[GGA-PBE] ordered Si0.25Ge0.75O2 (C2) (remark: doubtful: it includes the strain energy of another functional's geometry): mixing energy relative to SiO2 and GeO2 in the P41212 structure = 8.309 meV/atom